germanium [Fd-3m], perfect screw dislocation, Burgers vector 1/2⟨110⟩, line along ⟨110⟩, core structure: shuffle set, in the middle of a six-membered ring, dipole array with cores 19 Å apart by dielectric-dependent r2SCAN hybrid on r2SCAN geometries (remark: not checked against measurements; the cell has little or no gap, so it may not be converged; an electronic state is unsure) -> E$_{core}$ + E$_{el}$ per unit length of dislocation 0.973 eV/Å
aluminum [Fm-3m], Lomer edge dislocation, Burgers vector 1/2⟨110⟩, line along ⟨110⟩, glide plane (001), core structure: spread on (001), dipole array with cores 42 Å apart by GGA-PBEsol (remark: not checked against measurements) -> E$_{core}$ + E$_{el}$ per unit length of dislocation 0.800 eV/Å, dislocation excess volume per unit length 11.5 Å³/Å
Si [Fd-3m], perfect screw dislocation, Burgers vector 1/2⟨110⟩, line along ⟨110⟩, core structure: glide set, reconstructed with a double period, dipole array with cores 19 Å apart by dielectric-dependent r2SCAN hybrid on r2SCAN geometries (remark: not checked against measurements) -> E$_{core}$ + E$_{el}$ per unit length of dislocation 0.952 eV/Å
aluminum antimonide [F-43m], Frank partial of vacancy type, b = 1/3⟨111⟩, line direction ⟨110⟩, stacking fault on (111), lowest-energy core structure found, dislocation dipole array with core separation 18 Å by dielectric-dependent r2SCAN hybrid on r2SCAN geometries (remark: not checked against measurements; a split core, whose energy depends on the cell) -> total energy per unit length of dislocation line, E$_{core}$ + E$_{el}$ + E$_{SF}$, Al/Sb core average 0.786 eV/Å